Simulation summary

| Formula | Space group | Method | Result |
|---|---|---|---|
| TlZnSnBr5 (thallium zinc tin bromide) | C2/c, monoclinic | r2SCAN+rVV10 | average Bader charge of Tl 0.73 e; average Bader charge of Zn 1.03 e; average Bader charge of Sn 1.21 e; average Bader charge of Br -0.60 e |
| intermetallic La2Pt3ZnAl4 | P-4m2, tetragonal | r2SCAN | bulk modulus 114 GPa |
| Lu2Cu2O2SeS | P4mm | r2SCAN | modulus of the sulfur nuclear quadrupole coupling e²Qq/h 2.30 MHz; highest ν_NQR(S) 1.15 MHz |
| divanadium carbide (V2C) | P-3m1, trigonal | r2SCAN | reflectance at 450 nm 54 %; reflectance at 550 nm 58 %; reflectance at 633 nm 55 %; reflectance at 650 nm 54 % |
| C12H12N4O2S | P-1, triclinic | r2SCAN+rVV10 | hole band mass in a direction inclined at 14° to [100] 3.4 m₀; hole effective mass at 4° from [101] 7.3 m₀ |
| Ba6RhI3Br2 | C2/m, monoclinic | r2SCAN+rVV10 | occupation n_4p per Br atom 5.8; Br 4p-band center vs. EF (occupied states) -6.15 eV |
| Tl2SrBr4 (thallium strontium bromide) | C2/m, monoclinic | r2SCAN+rVV10 | Vzz at the Tl nucleus 4.35 ×10²¹ V/m²; asymmetry parameter η of the Tl EFG tensor 0.06; Vzz at the Sr nucleus 3.56 ×10²¹ V/m²; asymmetry parameter η of the Sr EFG tensor 0.05; modulus of the strontium nuclear quadrupole coupling e²Qq/h 26.2 MHz; highest ν_NQR(Sr) 4.37 MHz |
| KLiTiI6 (potassium lithium titanium iodide) | P312, trigonal | r2SCAN+rVV10 | nearest-neighbour bond length d(Ti–I) 2.76 Å; nearest-neighbour bond length d(Li–I) 2.92 Å; nearest-neighbour bond length d(K–I) 3.42 Å |
| Cu3(SeO3)2F2 | C2/m, monoclinic | r2SCAN+U+rVV10 | Bader volume averaged over Cu sites 10.5 Å³; Bader volume averaged over Se sites 14.4 Å³; Bader volume averaged over O sites 13.0 Å³; Bader volume averaged over F sites 15.6 Å³ |
| ErFeC2 | Amm2 | r2SCAN | occupation n_5d per Er atom 2.0; Er 5d-band center vs. EF (occupied states) -4.01 eV; occupation n_3d per Fe atom 6.6; Fe 3d-band center vs. EF (occupied states) -2.67 eV; occupation n_2p per C atom 3.3; C 2p-band center vs. EF (occupied states) -5.24 eV |
| C16H14N2NiO5 | P-1 | r2SCAN+rVV10 | average Bader charge of N -1.32 e; average Bader charge of H 0.16 e; average Bader charge of Ni 1.31 e; average Bader charge of C 0.34 e; average Bader charge of O -1.26 e |
| NiFe2(PO4)3 | R-3c, rhombohedral | r2SCAN+U | occupation n_3d per Ni atom 8.1; Ni 3d-band center vs. EF (occupied states) -2.79 eV; occupation n_3d per Fe atom 5.6; Fe 3d-band center vs. EF (occupied states) -5.73 eV; occupation n_3p per P atom 1.0; P 3p-band center vs. EF (occupied states) -5.12 eV |